crystal, symmetry, method, remark, E_form [eV atom⁻¹]
Nb2Re7, P-3m1, HSE06 hybrid DFT, doubtful: it includes the strain energy of another functional's geometry, -0.03
IrSn, Pm-3m, RPA@r2SCAN, -, 0.04
H2HfSe, R3m, DFT (PBEsol), -, -0.84
GeSb2S2Te2, Imm2, DFT-LDA, -, -0.12
Co5NiS8, F-43m, MACE-MPA-0 (machine-learned potential), -, -0.45
Au4B (gold boride), R-3m, r2SCAN meta-GGA, -, 0.28
BrF3K4, Pmmm, SOGGA11, -, -2.24
intermetallic Ni5Cu2Al7, Cmmm, PET-OMat-S (machine-learned potential), -, -0.54
Sr3Sc4O9, R3, SevenNet-0+D3(BJ) (machine-learned potential), -, -3.39
MgInAlTe4 (magnesium indium aluminum telluride), I-4, PET-OMAD-S (machine-learned potential), -, -0.48
Al4B3N6P, R3m, PET-OMat-S (machine-learned potential), -, -0.94
intermetallic InPt5Pd2, I4/mmm, r2SCAN meta-GGA, -, -0.24
Cu2Ge (copper germanide), Fm-3m, DFT (PBEsol), -, 0.13
W2ReS6 (tungsten rhenium sulfide), P-6m2, r2SCAN+D3(BJ), -, -0.79
Ba4SnBr10 (barium tin bromide), I4/m, r2SCAN meta-GGA, -, -2.30
Zr2ReTe6, C2/m, r2SCAN+rVV10, doubtful: it includes the strain energy of another functional's geometry, -0.60
C6H6Br2N2O, P-1, MACE-MPA-0+D3(BJ) (machine-learned potential), doubtful: it relaxed to a cell whose proportions differ from the given one's by over 8%, -0.30
WTiNb2O8 (tungsten titanium niobium oxide), Cm, DFT (PBEsol), -, -2.60
UAu2Ge2 (uranium gold germanide), I4/mmm, HSE06 hybrid DFT, not the ground state; doubtful: it includes the strain energy of another functional's geometry, -0.42
ScPtCuSn, F-43m, HSE06 hybrid DFT, doubtful: it includes the strain energy of another functional's geometry, -0.83
Ti3C2N, Immm, AM05, doubtful: it includes the strain energy of another functional's geometry, -1.34
As4S3Te3, Cm, DFT-LDA, doubtful: it includes the strain energy of another functional's geometry, -0.11
HfSnO4 (hafnium tin oxide), P4/nmm, r2SCAN meta-GGA, -, -2.72
C14H12N2O4, P-1, DFT-LDA, doubtful: it includes the strain energy of another functional's geometry, -0.37
CsCoBr3 (cesium cobalt bromide), Pm-3m, SCAN, not the ground state; doubtful: it includes the strain energy of another functional's geometry, -1.21
intermetallic Cr7Al, I4/mmm, SOGGA, doubtful: it includes the strain energy of another functional's geometry, 0.00
U2Rh2Ga, P4/mbm, HSE06 hybrid DFT, doubtful: it includes the strain energy of another functional's geometry, -0.87
AsSe4Tl3Zn, P1, r2SCAN meta-GGA, -, -0.31
La4Al2O (lanthanum aluminum oxide), I4/mmm, MACE-MPA-0 (machine-learned potential), -, -1.00
intermetallic LuIrAl, P-62m, r2SCAN meta-GGA, doubtful: it includes the strain energy of another functional's geometry, -1.03
intermetallic Ti3Co2Au3, P-62m, WC, doubtful: it includes the strain energy of another functional's geometry, -0.45
SSe3Sn2, Pmn21, rev-vdW-DF2, -, -0.38